an N vacancy near the h-BN/monolayer WSe2 interface (5.1 Å into the h-BN from interface 1, at a site bonded to 3 B) was studied in HSE06+D3(BJ) (remark: one site in one model), where its total spin magnetic moment (q = 0) equals 1 μ_B, its nearest B–B spacing across the vacancy for q = 0 equals 2.19 angstrom and its largest atomic Hirshfeld spin population, on B, charge state 0 equals 0.28 μ_B. Within r2SCAN+rVV10, a top Ni atom (originally bonded to 5 F) carrying 1 TMEDA (TMEDA = tetramethylethylenediamine) on NiF2(110) (1.20 nm² cell) is found to have a Bader atomic charge of Ni of 1.41 e, a sum of the Bader charges of the ligands of 0.33 e, a Ni atom outward displacement of 0.27 angstrom, a smallest bond length linking the nickel atom to the surface of 2.00 angstrom and a number of unbroken bonds between the Ni atom and the surface of 5.